First-principles data

CH3CH2I* decomposition to C2H5* and I* on the (111) face of rhodium carrying 1.9 acetylacetonate groups per square nanometer, 1.57 nm² cell, acac: acetylacetonate by r²SCAN+rVV10//rev-vdW-DF2 (remark: the same calculation in rev-vdW-DF2 missed its lab check on clean surfaces' barriers; the slab's lower magnetic state isn't used; the clean surface's cell may differ in width) -> transition-state destabilization relative to the clean surface, both energies referenced to the gas (positive = less stable) 0.21 eV
V_O–H complex near the m-HfO2(001)/a-SiO2 interface, 2.5 Å inside the m-HfO2 layer, measured from interface 1 by DFT-r2SCAN (remark: one site in one model; a metastable level in HSE06; a nearby site is lower; a lower state of another sort isn't counted; the same calculation in HSE06 missed its lab check) -> trap energy above the monoclinic HfO2 valence band, +1/0 transition 3.88 eV
free-standing (112) slab of tetragonal (P42/nmc) Hf0.5Zr0.5O2 with 8 cation layers, indexed using lattice parameters 3.6, 3.6 and 5.2 Å, Hf planes alternating with Zr planes, 1 O-to-NH exchange(s) per 37 Å² on each of the two surfaces by PBEsol on r²SCAN+rVV10 geometries (remark: not checked against measurements; it may have no barrier to the lower form; sensitive to the arrangement of H; only metastable) -> absolute value of the vacuum-level discontinuity across the film 0.00 eV
fluorinated rutile GeO2(110), with 5.6 terminal F and 5.6 bridging F per nm², recoil ejection of O from the surface, kick along the outward normal to the O atom, which has 3 O-Ge bonds to the surface and lies 1.85 Å below the highest atom, 1.07 nm² cell at 0 K by RPBE on r²SCAN geometries (remark: not checked against measurements) -> E_removal (neutral O to infinite separation, unrelaxed) 6.74 eV
cation-codoped polar orthorhombic HfO2 containing Y (6.25% of cation sites) and W (3.12% of cation sites), zero stress, single Hf29Y2WO64 SQS, homogeneous polarization switching via the tetragonal phase by r²SCAN+rVV10 (remark: not checked against measurements) -> ferroelectric switching energy barrier 64.3 meV per formula unit, energy difference between the reversed and initial states at fixed dopant positions -6.4 meV per formula unit, spontaneous polarisation along c, taken as half the switched charge 53.1 μC cm⁻²
supported 4-atom Bi cluster on hydroxylated m-HfO2(-111) bearing 2.3 terminal and 2.3 bridging OH groups per square nanometre, most stable configuration found, no reaction with the surface by HSE06+D3(BJ)//r²SCAN+rVV10 (remark: the same calculation in r2SCAN+rVV10 missed its lab check) -> −E_form per atom of the adsorbed cluster, relative to isolated adatoms (positive = stable) 1.51 eV, average energy per atom needed to remove all atoms of the cluster from the surface to vacuum as free atoms 2.40 eV, energy to split into supported clusters of 2 and 2 atoms 2.00 eV
In-Ga-O in the amorphous phase (In:Ga at. ratio 2:1), O atom (neighbours Ga at 1.85 Å (which has 4 O), In at 2.08 Å (4 O), In at 2.16 Å (6 O)), quenched structure 6, no defects, broadening of 1 eV, energy axis shifted so the ZnO peak matches experiment by r²SCAN with a full core hole (remark: not checked against measurements; a learned potential made the glass) -> oxygen K-edge photoabsorption cross section at peak 1 of 3 0.98 Mb, O K-edge XAS intensity at the top of peak 2 of 3 (as a cross section) 0.95 Mb, photoabsorption cross-section σ at the 3rd of 3 O K-edge peaks 0.86 Mb
elementary step Ir(CH2CHCH2)3* → Ir(CH2CHCH2)2* + CH2CHCH2* over Ir(111) in the presence of 5.6 preadsorbed NH species per nm², surface cell area 1.61 nm² by r²SCAN+rVV10//rev-vdW-DF2 (remark: the same calculation in rev-vdW-DF2 missed its lab check on clean surfaces' barriers; the layer has a lower arrangement that the search missed; the search may have missed a lower arrangement of the layer; no saddle, and the path may rise further) -> activation energy along the proposed path, from the adsorbed reactant 0.56 eV
the reaction SiCl3CH3* → CH3* + SiCl3* on Co(0001) by r²SCAN+rVV10//rev-vdW-DF2 (remark: the same calculation in rev-vdW-DF2 missed its lab check; the path may rise further; only an estimate, as no saddle converged; further bonds break past the saddle) -> Ea from the adsorbed reactant 1.03 eV, ETS relative to the gas-phase reactant 0.44 eV
rutile MgF2 in P42/mnm, interstitial Ru by DD-RSH-CAM (remark: a lower state may be missing; less sure for a partly filled d or f shell; the carriers may be the host's own; a charge may not be stable; the host's gap may be too wide; this method missed its lab check) -> (3+/4+) level relative to the valence band maximum 3.49 eV, (3+/4+) level's depth below the conduction band minimum 10.72 eV
cubic rhodium aluminide in Pm-3m, no. 221, Sn in solid solution, Δμi ≤ 0 and vacancy E_f ≥ 0 as the only bounds on the rich limits, no limits from other compounds by PBEsol on r²SCAN geometries (remark: the same calculation in r2SCAN missed its lab check) -> activation energy for Al-vacancy-mediated diffusion at equilibrium under Rh-rich conditions, referenced to the most stable site 1.89 eV, equilibrium Ea for Al-vacancy-assisted diffusion from the ground-state site, Al-rich 3.82 eV
bare Mo(110), band of the symmetric Mo-C stretch of C bonded to Co, three Mo and O (mixed with the skeletal bend at C bonded to Co, three Mo and O; one mode per cell) at the reacting site after the step CoCp(CO)2 → Co(C5H5)(CO)* + CO*, 1.1 nm² cell by r²SCAN+rVV10 (remark: such values missed their lab check in r2SCAN+rVV10; the product may have lower forms) -> vibrational frequency in the harmonic approximation 603 1/cm, ω_harm (D in place of H) 599 1/cm
molybdenite (molybdenum disulphide) in P63/mmc, no. 194, C_S–F_S center, 2H polytype, at the measured lattice, charge -1, Cs symmetry, local vibrational mode: the 3rd highest of 4 by DFT-r2SCAN -> Δω_harm (¹²C→¹³C at defect C) -21.0 1/cm
hydroxylated (0001) surface of α-Al2O3 with OH coverages of 5.1 nm⁻² (terminal) and 5.1 nm⁻² (bridging), surface O atom (bonded to 2 H and Al; donating an H bond to O; 0.1 Å below the adsorbate-free surface's top heavy atom) beside intact adsorbed aniline, at a coverage of 0.73/nm² by r²SCAN ΔSCF on r²SCAN+rVV10 geometries (remark: at best metastable, as a reacted form is lower; a bond of the surface opens) -> O 1s binding energy (referenced to the vacuum level of the adsorbate-free surface, calibrated to one measured line) 539.40 eV, oxygen 1s core-electron binding energy shift (ΔCEBE) from the same level in the substrate 2.88 eV, O 1s initial-state shift vs. the substrate line 1.82 eV, O 1s final-state shift vs. the substrate line 1.06 eV
unsupported w-ZnO(0001) film (P6_3mc, 6 cation layers), 2×2 in-plane supercell, A = 36 Å², 4 NH2⁻ added to the positive termination and an equal number of H⁺ to the negative one by LDA on r²SCAN+rVV10 geometries (remark: not checked against measurements; some molecules are loosely bound and turn easily; sensitive to the arrangement of H) -> vacuum level (VL) offset of the +P face with respect to the −P face -0.06 eV
gaseous InMe(SH), name: methyl(sulfanyl)indium by binary-encounter-Bethe (BEB) theory on G0W0 levels//ωB97X-D3(BJ) (remark: not checked against measurements) -> electron energy at the peak of the ionisation cross section 65 eV
wurtzite AlN in P63mc, B on Al's site next to Ca on Al's site, in its lowest form at each charge by DFT-r2SCAN (remark: not checked against measurements) -> lowest eigenvalue of the elastic dipole tensor in charge state 0 (positive for lattice expansion) 6.2 eV, middle principal value of the elastic dipole tensor Pij at q = 0 (positive = expands the crystal) 6.9 eV, P1 in the 0 charge state (elastic dipole principal values ordered P1 ≥ P2 ≥ P3, positive for dilatation of the crystal) 20.0 eV
AbbA CbbC-stacked GaSe-type Ga2SeTe bilayer, upper layer Te-Ga-Ga-Se and lower layer Se-Ga-Ga-Te from the bottom, atomic planes listed from the bottom, A/B/C for anions and a/b/c for cations by DFT (LDA) (remark: not checked against measurements) -> energy relative to AbbA BaaB stacking 14.36 meV per unit cell, interlayer distance between facing atomic planes 3.369 Å, wavenumber of the rigid-layer shear mode 13.0 1/cm, rigid-layer LBM frequency 21.8 1/cm
clean Al(111) surface, band of the rock of CH3 bonded to Si (the highest in wavenumber of 3 such; 3 modes per cell) at the reacting site before the step SiMe3* → SiMe2* + Me* (earlier: SiMe3(NMe2) dissociates at its bond to NMe2), cell area 1.1 nm² by rev-vdW-DF2 (remark: not checked against measurements) -> surface-normal component of the infrared intensity per cell 71 km/mol
•C(C)_3 defect near the interface of SiO2 on diamond(111), 0.9 Å into the diamond from interface 1 by TASK (remark: one site in one model; one charge is only metastable; the same calculation in HSE06 failed its lab check on Si and SiC) -> transition level above valence band of diamond (+1/0) -0.55 eV
transition state (TS) of the gas-phase silylation Sn(N(CH3)2)4 + Si2H6 → Sn(N(CH3)2)3(SiH3) + SiH3N(CH3)2, singlet PES by ωB97X-D3(BJ) -> breaking Sn–N bond length 2.15 Å, Sn-N Mayer bond order (breaking bond) 0.53, Si···Si distance (breaking bond) 2.56 Å, Mayer bond order of the breaking Si-Si bond 0.69, Sn···Si separation in the nascent bond 2.99 Å, forming-bond Sn-Si Mayer BO 0.38
aqueous oxidation of the Si-H bond of Si-H at a corner of a ten-atom cage cut from silicon and capped with H, as on a (111) face (a cluster model of silicon) by H2O2 with NH3, +3 explicit H2O, [preassociated etchant] = 1 M, stepwise oxidation by B3LYP-D4/C-PCM (remark: this method missed its lab check) -> ΔG at 25 °C from the lower to the upper of the two points defining the ωB97M-V barrier 113.2 kJ mol⁻¹
reaction Al(CH3CH(CH2)CH3)(iPr-amd)* → Al(CH3CH(CH2)CH3)* + iPr-amd* on Al-terminated Ni2Al3(10-11), iPr-amd: N,N'-diisopropylacetamidinate by optB88-vdW//rev-vdW-DF2 (remark: this method puts whole depositions too far uphill) -> ΔEr (each adsorbed species calculated separately) -0.06 eV
an extra S atom in amorphous TiN, in one cell, at the highest saddle of the easiest endless path, with nearby atoms N 1.66, Ti 2.29, Ti 2.35, Ti 2.47, Ti 2.82 Å away by DFT-r2SCAN (remark: a learned potential made the glass) -> Bader charge QB of sulfur -0.24 e, partial atomic volume Ω_S (rough estimate) 16.8 Å³, largest displacement magnitude among host atoms (on Ti) 0.98 Å